orthorhombic Ta3N5, Fe_i center
functional: r2SCAN with HSE06 band edges
remark: a lower state may be missing
E_ZPL (hole capture, initial charge +1): 1.48 eV
Franck–Condon shift for hole capture at charge +1: 0.35 eV
mean phonon energy ħω for hole capture at q = +1: 59 meV
lower limit of the Huang-Rhys parameter for hole capture at q = +1: 6.0
classical NMP hole-capture barrier (initial charge state +1): 0.90 eV
luminescence band width at 300 K for capture of a hole by the defect with charge +1: 0.38 eV

the gas-phase protolysis IrF6 + CH3CH2OH → Ir(CH3CH2O)F5 + HF
functional: transition-state theory with Eckart tunneling on ωB97M-V//ωB97X-D3(BJ)
remark: this method missed its lab check on rates; strong spin-orbit coupling is left out
log10 k at 100 °C (high-pressure limit, k in cm³ molecule⁻¹ s⁻¹): -22.4
log10 k at 200 °C (high-pressure limit, k in cm³ molecule⁻¹ s⁻¹): -20.4
log10 k at 300 °C (high-pressure limit, k in cm³ molecule⁻¹ s⁻¹): -19.0
log10 k at 400 °C (high-pressure limit, k in cm³ molecule⁻¹ s⁻¹): -18.0